SnPbSr4Ba2O2 (P-4m2) by PBE0 (remark: doubtful: it includes the strain energy of another functional's geometry) -> formation energy referenced to the P4/mmm phases of Sr6PbSnO2 and Ba6PbSnO2 23.65 meV atom⁻¹
SnPbSrBa5O2 (P4/mmm) by LDA (VWN) (remark: doubtful: it includes the strain energy of another functional's geometry) -> formation energy referenced to the P4/mmm phases of Sr6PbSnO2 and Ba6PbSnO2 6.894 meV atom⁻¹